DFT results

Compound  System  Functional  Remark  Reaction energy (to the separated products, at the best site found) [eV]
otherwise hydrogen-covered (110) surface of silicon  reaction AsH2* + H* → AsH* + H2(g) (elimination from an adsorbed fragment; the group's H leaves with the other site's H) at two bonded surface atoms (Ge-AsH2 and Ge-H), 1.25 nm² cell  RPBE//r²SCAN+rVV10  not checked against measurements  1.03